Simulation summary

LiAu₂ (P3̄m1, no. 164), +3.6% equibiaxial strain in (0001); SevenNet-l3i5 (machine-learned potential) (remark: without LO-TO splitting); highest zone-center phonon frequency 395 cm-1
Ge3Si (P-4m2), +2% uniaxial strain along [001]; PET-OMat-S (machine-learned potential); volume 23.1 Å³/atom
BaSrRu₂O₆ (Amm2, no. 38), -1.2% equibiaxial strain in (001); PBE; density of states within about 0.2 eV of the Fermi level 0.651 states/eV per atom
anatase (TiO₂), -3% biaxial strain in (110), no Poisson relaxation; RPBE; lowest optical phonon at the zone centre (negative if imaginary) 126.7 cm⁻¹